Ru(Me-amd)(CO) adsorbed on Ru/Si-terminated CsCl-type RuSi(110) (Me-amd: N,N'-dimethylacetamidinate) was studied in rev-vdW-DF2, where its shortest interfacial Ru–Si bond, adsorbate Ru to surface Si equals 2.29 Å, its shortest adsorbate-surface Ru-Ru bond length equals 2.77 Å, its shortest interfacial N–Ru bond, adsorbate N to surface Ru equals 2.14 Å, its length of the longest C-N bond within the adsorbed species equals 1.48 Å, its C-C bond length of the adsorbed species equals 1.51 Å and its ruthenium–nitrogen bond length in the adsorbate equals 2.14 Å.